Simulation summary

Crystal & Space group & System & Method & E_ads^RPA(COOH) [eV] & E_ads^RPA(HCOO) [eV] & ΔΔE_ads(COOH − HCOO) at the RPA level [eV] \\
\hline
PrCu2Ge2 (praseodymium copper germanide) & I4/mmm & (112) surface plane, sites: 1 & RPA, on RPBE's structures & -1.01 & -1.79 & 0.78 \\